First-principles data

In8Sn3Bi2 (C2/m) by r2SCAN meta-GGA → states at Fermi level with spin-orbit coupling 0.47 per eV per atom
SrPt$_2$Al$_2$ (P4/nmm) by r2SCAN meta-GGA → states at Fermi level with spin-orbit coupling 0.46 per eV per atom
Hf$_6$IrSn$_2$ (P$\bar{6}$2m) by r2SCAN meta-GGA → states at Fermi level with spin-orbit coupling 0.63 per eV per atom
HfNbSi (P4/nmm) by r2SCAN meta-GGA → states at Fermi level with spin-orbit coupling 0.40 per eV per atom, cohesive energy with spin-orbit coupling 6.41 eV/atom
AuZnGa2 (P21/m) by r2SCAN meta-GGA → states at Fermi level with spin-orbit coupling 0.25 per eV per atom
Am$_3$Bi (P6$_3$/mmc) by r²SCAN+rVV10 → states at Fermi level with spin-orbit coupling 1.28 per eV per atom
LiPa$_8$S$_{17}$ (C2/m) by r2SCAN meta-GGA → states at Fermi level with spin-orbit coupling 0.69 per eV per atom
LaCu$_2$Sn$_2$ (I4/mmm) by r2SCAN meta-GGA → states at Fermi level with spin-orbit coupling 0.30 per eV per atom
ScWCr4 (F-43m) by r2SCAN meta-GGA → states at Fermi level with spin-orbit coupling 0.55 per eV per atom, cohesive energy with spin-orbit coupling 4.01 eV/atom
KEuHgSe$_3$ (Cmcm) by r²SCAN+rVV10 → states at Fermi level with spin-orbit coupling 0.52 per eV per atom
Ni$_8$Sn$_2$Sb (Immm) by r2SCAN meta-GGA → states at Fermi level with spin-orbit coupling 0.62 per eV per atom
F6Hg3U (P-31m, no. 162) by r²SCAN+rVV10 → states at Fermi level with spin-orbit coupling 0.09 per eV per atom
HfVPt$_6$ (P4/mmm) by r2SCAN meta-GGA → states at Fermi level with spin-orbit coupling 0.48 per eV per atom, cohesive energy with spin-orbit coupling 5.99 eV/atom
Sr$_8$InBi$_5$ (I$\bar{4}$) by r²SCAN+rVV10 → states at Fermi level with spin-orbit coupling 0.32 per eV per atom
WRh$_5$Ga$_4$ (P4/mmm) by r2SCAN meta-GGA → states at Fermi level with spin-orbit coupling 0.38 per eV per atom
Rh$_3$PtGa (C2/c) by r2SCAN meta-GGA → states at Fermi level with spin-orbit coupling 1.11 per eV per atom
Ta$_2$W$_3$Mo (Cmmm) by r2SCAN meta-GGA → states at Fermi level with spin-orbit coupling 0.39 per eV per atom
CaBi4Cu3O12 (Im-3) by r²SCAN+U → states at Fermi level with spin-orbit coupling 0.14 per eV per atom
BaNi$_2$Sb$_2$ (C2/m) by r2SCAN meta-GGA → states at Fermi level with spin-orbit coupling 0.65 per eV per atom
Hf$_2$ZrZn$_3$ (P4/mmm) by r2SCAN meta-GGA → states at Fermi level with spin-orbit coupling 0.19 per eV per atom, cohesive energy with spin-orbit coupling 3.94 eV/atom
Cu$_2$OsCl$_6$ (R$\bar{3}$) by r²SCAN+rVV10 → states at Fermi level with spin-orbit coupling 0.17 per eV per atom, cohesive energy with spin-orbit coupling 3.37 eV/atom
NbMnCoIr (Pmmm) by r2SCAN meta-GGA → states at Fermi level with spin-orbit coupling 0.46 per eV per atom, cohesive energy with spin-orbit coupling 5.47 eV/atom
Fe2Pd2Pt5 (C2/m) by r2SCAN meta-GGA → states at Fermi level with spin-orbit coupling 0.68 per eV per atom
La$_4$SnSbN (Cmcm) by r²SCAN+rVV10 → states at Fermi level with spin-orbit coupling 0.47 per eV per atom